- Ge2AsS2 in C2/m: r2SCAN+rVV10 (remark: elastically unstable) C11 27.1 GPa, C12 15.1 GPa, C13 11.0 GPa, C22 118 GPa, C23 26.4 GPa, C33 35.3 GPa
- orthorhombic As2Ba2Cd in #36: r2SCAN+rVV10 C44 19.7 GPa, C55 30.1 GPa, C66 30.6 GPa
- monoclinic NbO12P4 in #15: r2SCAN meta-GGA C46 6.5 GPa
- YZrPd6 in P4/mmm: r2SCAN meta-GGA C11 238 GPa, C12 122 GPa, C13 119 GPa, C33 236 GPa, C44 86.6 GPa, C66 90.7 GPa
- orthorhombic Au3Sr2Zn2 in #63: r2SCAN meta-GGA C11 89.3 GPa, C12 39.9 GPa, C13 61.2 GPa, C22 105 GPa, C23 41.4 GPa, C33 85.7 GPa
- monoclinic FeO6Sr2U in #14: r2SCAN+U C46 2.0 GPa
- monoclinic Al3C3Mn4Zr2 in #15: r2SCAN meta-GGA C46 -0.2 GPa
- tetragonal CsAuBr3 perovskite in I4/mmm: r2SCAN+rVV10 C11 35.0 GPa, C12 21.3 GPa, C13 5.6 GPa, C33 41.1 GPa, C44 6.0 GPa, C66 10.4 GPa